First-principles data

formula & space group & system & theory & calculated band gap [eV] \\
\hline
Rb$_{2}$VMnF$_{6}$ & Fm-3m & - & hybrid DFT (HSE06) & 3.55 \\
GeSi2 & Imma & -0.5% uniaxial strain along [010] & r²SCAN0 & 1.72 \\
In4AlSb5 & I-4 & - & DFT-PBEsol & 0.00 \\
CaSc$_{2}$Rh$_{3}$ & P4/mmm & - & optB88-vdW & 0.00 \\
CdSn$_{2}$Te$_{2}$Se & C2 & using the PbSn$_{2}$Te$_{2}$Se cell parameters & DFT (r2SCAN) & 0.00 \\
Na$_{3}$BiSb$_{2}$Te$_{6}$ & C2/m & - & hybrid DFT (HSE06) & 1.24 \\
Ga$_{3}$AlSbP$_{3}$ & Pm & - & DFT-PBEsol & 0.28 \\
Sr$_{2}$CaRuS$_{6}$ & I4/m & - & hybrid DFT (HSE06) & 1.26 \\
CdMg3ZnS2Te3 & Cm & -2.4% biaxial strain in the (001) plane & HISS & 2.44 \\
Sc$_{3}$AsS$_{2}$Se$_{4}$ & Cm & - & HSEsol & 1.44 \\
In$_{3}$GaTeS$_{3}$ & Pm & (001)-plane biaxial strain: +0.5% & DFT-PBEsol & 0.72 \\
NbNi & P4/mmm & on the lattice of VNi & HISS & 0.00 \\